Simulation summary

gaseous TiCp(OMe)3⁻, doublet, anion of: (cyclopentadienyl)trimethoxotitanium by ωB97X-D3(BJ) → shortest distance from the central titanium atom to a ligand carbon atom 2.405 Å, longest center-to-ligand Ti–C distance 2.572 Å, shortest distance from the central titanium atom to a ligand oxygen atom 1.915 Å, longest center-to-ligand Ti–O distance 1.929 Å, Cp-Ti-O angle (min.) 111 deg, θ_max(Cp–Ti–O) 122 deg
process e⁻ + Co(CO)2 → Co(CO)⁻ + CO (DEA, gas phase) by B2GP-PLYP-D3(BJ)//ωB97X-D3(BJ) (remark: not checked against measurements; the double hybrid and the other functionals disagree; spin-contaminated) → E_th (thermochemical, 0 K) 2.02 eV